The N<sub>i</sub>-Fe<sub>Ga</sub> associate in GaN (charge -1, spin 3/2, about Cs symmetry, nucleus: Fe with 5 N at 1.91 to 2.10 Å, part of the defect and with the most spin) was studied in HSE06 hybrid DFT (remark: transition-metal guests' couplings missed their lab check; the orbital term is left out, and may be large), where its ⁵⁷Fe principal HFCC (least of the three by magnitude) equals -3.06 MHz, its ⁵⁷Fe hyperfine coupling constant A<sub>2</sub> (principal values A<sub>1</sub>, A<sub>2</sub>, A<sub>3</sub> in order of magnitude) equals -10.8 MHz, its principal ⁵⁷Fe hyperfine coupling constant of largest magnitude equals -29.3 MHz and its core-electron contribution to the iron-57 contact hyperfine constant equals -33.0 MHz.